First-principles data

A substitutional gold atom (AuGe) in Ge (-1 charge state, lattice parameters fixed at experimental values) was studied in r2SCAN meta-GGA (remark: such values missed their lab check; the ground state's spin is unsure; one k-point can split like atoms by about 0.3 eV), where its initial-state Ge 2p binding-energy shift from the perfect crystal (one atom 2.4 Å from the defect's centre, the lower in value of 2 sorts there) equals -0.77 eV, its initial-state Ge 2p binding-energy shift from the perfect crystal (mean over 2 atoms 2.4 Å from the defect's centre, the higher in value of 2 sorts there) equals -0.60 eV, its initial-state Ge 2p binding-energy shift from the perfect crystal (one atom 2.5 Å from the defect's centre) equals -0.22 eV, its initial-state Ge 2p binding-energy shift from the perfect crystal (mean over 4 atoms 3.9 Å from the defect's centre) equals -0.16 eV, its initial-state Ge 2p binding-energy shift from the perfect crystal (one atom 4.0 Å from the defect's centre, the lower in value of 2 sorts there) equals -0.39 eV and its initial-state Ge 2p binding-energy shift from the perfect crystal (mean over 4 atoms 4.0 Å from the defect's centre, the higher in value of 2 sorts there) equals -0.33 eV.